Simulation summary

Sc<sub>3</sub>Ru<sub>2</sub>Ni (110) surface in No. 123, 6.7 Å slab; SevenNet-0 (machine-learned potential); specific surface energy: 1.53 J m-2
In2GaP2Sb in I-4m2, (100) surface, 4.2 Å film; PET-MAD-S 1.6+D3(BJ) (machine-learned potential); specific surface energy: 0.60 J m-2
NaAg<sub>4</sub>Cl<sub>5</sub> (100) surface in No. 139, 5.8 Å slab; vdW-DF-cx (remark: doubtful: it includes the strain energy of another functional's geometry); specific surface energy: 0.57 J m-2
Ta<sub>2</sub>Ru (110) surface in No. 123, 9.0 Å slab; r²SCAN; specific surface energy: 2.59 J m-2
Ag<sub>8</sub>Sb (110) surface in No. 139, 12.3 Å slab; HSE06 (remark: doubtful: it includes the strain energy of another functional's geometry); specific surface energy: 0.93 J m-2
Sr<sub>2</sub>Ag<sub>2</sub>Ge (010) surface in No. 15, 8.9 Å slab; SOGGA (remark: doubtful: it includes the strain energy of another functional's geometry); specific surface energy: 0.76 J m-2
Y<sub>3</sub>PtAu<sub>2</sub>In<sub>3</sub> (10-10) surface in No. 189, 19.9 Å slab; MACE-MPA-0 (machine-learned potential); specific surface energy: 1.06 J m-2
Rh3Ni in Pmmm, (110) surface, 8.6 Å film; PBEsol; specific surface energy: 2.36 J m-2
NbCrTe<sub>5</sub> (100) surface in No. 11, 8.8 Å slab; HSE06 (remark: doubtful: it includes the strain energy of another functional's geometry); specific surface energy: 0.70 J m-2
CoNi (11-20) surface in No. 187, 6.1 Å slab; EAM (force field); specific surface energy: 2.15 J m-2
iron diantimonide (010) surface in No. 58, 12.9 Å slab; PBEsol (remark: doubtful); specific surface energy: 1.23 J m-2
MoSi2-type OsAl<sub>2</sub> (001) surface, 16.6 Å slab; PET-MAD-S 1.6+D3(BJ) (machine-learned potential); specific surface energy: 2.30 J m-2
InNiO3 in Pnma, (001) surface, 7.6 Å film; PET-OMat-S (machine-learned potential); specific surface energy: 1.16 J m-2
KInSbH (11-20) surface in No. 160, 6.8 Å slab; HSE06; specific surface energy: 0.40 J m-2
SrRuPF (100) surface in No. 129, 14.0 Å slab; PBEsol; specific surface energy: 1.35 J m-2
BaNiGa2 in Cmcm, (001) surface, 10.6 Å film; r2SCAN+rVV10 (remark: doubtful: it includes the strain energy of another functional's geometry); specific surface energy: 1.05 J m-2